Calculated properties

Formula  Symmetry  Case  Functional  Remark  Result
cubic ErOs2  Fd-3m  -  HSE06  -  N(E) within ~0.2 eV of EF 0.685 states/eV per atom; spin polarization around the Fermi energy 21.87 %; maximum site-projected spin moment 3.054 Bohr magnetons
hexagonal zirconium monotelluride  P-6m2  -2.4% uniaxial strain along [11-20]  r²SCAN  -  N(E) within ~0.2 eV of EF 0.134 states/eV per atom; E_strain 4.554 meV atom⁻¹; applied uniaxial stress (σ > 0 for tension) -2.595 GPa
monoclinic TaTe6Zr2  C2/m  -  vdW-DF3-opt1  -  N(E) within ~0.2 eV of EF 0.478 states/eV per atom
β-elemental tin  -  -1.2% uniaxial strain along [001]  PBEsol  -  N(E) within ~0.2 eV of EF 0.466 states/eV per atom; mean magnitude of the group velocity on the Fermi surface 13.03 10⁵ m/s; E_strain 0.663 meV atom⁻¹; applied uniaxial stress (σ > 0 for tension) -0.572 GPa
orthorhombic PtRuW2  Pmmm  -  r2SCAN-L  -  N(E) within ~0.2 eV of EF 0.567 states/eV per atom; mean magnitude of the group velocity on the Fermi surface 5.066 10⁵ m/s
cubic BaKO6Ta2  Fm-3m  -  HSE06  -  N(E) within ~0.2 eV of EF 0.138 states/eV per atom
monoclinic Si4Ta2TiZr  Pm  -  r²SCAN  -  N(E) within ~0.2 eV of EF 0.448 states/eV per atom
cubic CdIr7  Fm-3m  -  WC  doubtful  N(E) within ~0.2 eV of EF 0.806 states/eV per atom
orthorhombic NiPt3Te4  Fmmm  +1% biaxial strain in the (001) plane  WC  -  N(E) within ~0.2 eV of EF 0.290 states/eV per atom
tetragonal CoFeIn  I4mm  -  AM05  -  N(E) within ~0.2 eV of EF 0.765 states/eV per atom; mean magnitude of the group velocity on the Fermi surface 3.365 10⁵ m/s; spin polarization around the Fermi energy -49.94 %; maximum site-projected spin moment 2.537 Bohr magnetons
cubic BaMoS3  Pm-3m  -  HSE12  -  N(E) within ~0.2 eV of EF 0.399 states/eV per atom
tetragonal As4CaLi2Zr  P4mm  +1.5% biaxial strain in the (110) plane, other dimensions held  LDA  -  N(E) within ~0.2 eV of EF 0.344 states/eV per atom
orthorhombic Ag5Cu3  Amm2  +1.6% uniaxial strain along [010]  r²SCAN  -  N(E) within ~0.2 eV of EF 0.256 states/eV per atom; applied uniaxial stress (σ > 0 for tension) 1.063 GPa
tetragonal AuIn2Ti3  P4/mmm  -1.5% biaxial strain in the (001) plane  optB88-vdW  -  N(E) within ~0.2 eV of EF 0.966 states/eV per atom
rhombohedral CaGaZn2  R-3m  -  optB86b-vdW  -  N(E) within ~0.2 eV of EF 0.450 states/eV per atom
MnN2Se2  P-3m1  -  rMS-RPBEl  -  N(E) within ~0.2 eV of EF 0.199 states/eV per atom; spin polarization around the Fermi energy -22.54 %; maximum site-projected spin moment 2.983 Bohr magnetons